{"formula": "Cu4SO", "sg": "P-43m, no. 215", "xc": "r2SCAN meta-GGA", "conduction-band effective mass [m₀]": 0.21}
{"formula": "GaAlAsSb", "sg": "R3m, no. 160", "xc": "DFT (PBE)", "remark": "doubtful: the gap is so narrow that the bands may be inverted", "conduction-band effective mass [m₀]": 0.05}
{"formula": "Li2GeSe2S", "sg": "Cc, no. 9", "xc": "AM05", "remark": "doubtful", "conduction-band effective mass [m₀]": 0.47}
{"formula": "Cs2LiGaH4F2", "sg": "C2/m, no. 12", "xc": "DFT-LDA", "conduction-band effective mass [m₀]": 0.56}
{"formula": "MgZnSi2O6", "sg": "R3", "xc": "DFT (PBE)", "conduction-band effective mass [m₀]": 0.37}
{"formula": "In3AlGa2P3As3", "sg": "Cm, no. 8", "xc": "DFT (PBEsol)", "remark": "doubtful: the gap is so narrow that the bands may be inverted", "conduction-band effective mass [m₀]": 0.04}
{"formula": "Al2TaNbO8", "sg": "Cm", "xc": "DFT-LDA", "conduction-band effective mass [m₀]": 1.34}
{"formula": "HfSn3Ge2Si2O16", "sg": "P1, no. 1", "xc": "DFT (PBEsol)", "conduction-band effective mass [m₀]": 0.58}
{"formula": "Cs2Pb2BrCl5", "sg": "I4/mmm, no. 139", "xc": "DFT (PBEsol)", "conduction-band effective mass [m₀]": 0.23}
{"formula": "CsRb2Sn3I9", "sg": "P-3m1, no. 164", "xc": "DFT (PBE)", "conduction-band effective mass [m₀]": 0.09}
{"formula": "GeSb2Te4", "sg": "R3m, no. 160", "case": "2D sheet, 1 ML", "xc": "rev-vdW-DF2", "conduction-band effective mass [m₀]": 0.09}
{"formula": "BeZnGe2As2P2", "sg": "C2, no. 5", "xc": "DFT-LDA", "remark": "doubtful", "conduction-band effective mass [m₀]": 0.43}
{"formula": "HgSbSeS2", "case": "2D sheet", "xc": "DFT (PBEsol)", "conduction-band effective mass [m₀]": 0.30}
{"formula": "TaNbBr5Cl3", "sg": "P1", "xc": "DFT (PBE)", "conduction-band effective mass [m₀]": 1.86}
{"formula": "LaBiScAlO6", "sg": "I-4, no. 82", "xc": "DFT (PBE)", "conduction-band effective mass [m₀]": 0.36}
{"formula": "CsTlPb2Br6", "sg": "Pmn21", "xc": "AM05", "conduction-band effective mass [m₀]": 0.57}